First-principles data

With DFT-LDA, we obtain for orthorhombic FeNiB (space group No. 69) a DOS within ~0.2 eV of EF of 0.776 states/eV per atom, a spin polarisation near the Fermi level of -24.30 % and a max. atomic spin moment ms of 1.982 μ_B.